{"formula": "MgZnO2", "sg": "P3m1", "case": "+2.4% biaxial strain in the (0001) plane", "xc": "PET-OMat-S+D3(BJ) (machine-learned potential)", "lowest optical phonon at the zone centre (negative if imaginary) [cm⁻¹]": 139.7}
{"formula": "ZrPCl", "sg": "P3m1, no. 156", "case": "+1.2% biaxial strain in the (0001) plane", "xc": "PET-OMAD-S+D3(BJ) (machine-learned potential)", "lowest optical phonon at the zone centre (negative if imaginary) [cm⁻¹]": 140.8}
{"formula": "alpha-scandium", "xc": "SevenNet-0 (machine-learned potential)", "lowest optical phonon at the zone centre (negative if imaginary) [cm⁻¹]": 84.19}
{"formula": "Ge2ZrSnO6", "sg": "Amm2, no. 38", "xc": "SevenNet-l3i5 (machine-learned potential)", "lowest optical phonon at the zone centre (negative if imaginary) [cm⁻¹]": -199.3}
{"formula": "LiAg2As", "sg": "Fm-3m, no. 225", "xc": "SevenNet-l3i5 (machine-learned potential)", "lowest optical phonon at the zone centre (negative if imaginary) [cm⁻¹]": 38.40}
{"formula": "Hf2MoTiO8", "sg": "Pm, no. 6", "xc": "MACE-MPA-0 (machine-learned potential)", "remark": "not the ground state", "lowest optical phonon at the zone centre (negative if imaginary) [cm⁻¹]": 28.19}
{"formula": "Al5PAs4", "sg": "Cm, no. 8", "xc": "MACE-MPA-0 (machine-learned potential)", "lowest optical phonon at the zone centre (negative if imaginary) [cm⁻¹]": 93.16}
{"formula": "Hf2Zr3N5", "sg": "R-3m, no. 166", "xc": "PET-MAD-S 1.6 (machine-learned potential)", "lowest optical phonon at the zone centre (negative if imaginary) [cm⁻¹]": 86.63}
{"formula": "Sn2GeSi", "sg": "P-4m2, no. 115", "xc": "r2SCAN+rVV10", "lowest optical phonon at the zone centre (negative if imaginary) [cm⁻¹]": 60.78}
{"formula": "hafnium(II) hydride", "sg": "I4/mmm, no. 139", "case": "on the lattice of TiH2", "xc": "PBE", "lowest optical phonon at the zone centre (negative if imaginary) [cm⁻¹]": 1385}
{"formula": "PbLa2TiO6", "sg": "R-3, no. 148", "xc": "MACE-MPA-0 (machine-learned potential)", "lowest optical phonon at the zone centre (negative if imaginary) [cm⁻¹]": 47.21}
{"formula": "GaAlAsSb", "sg": "R3m, no. 160", "xc": "LDA", "lowest optical phonon at the zone centre (negative if imaginary) [cm⁻¹]": 57.34}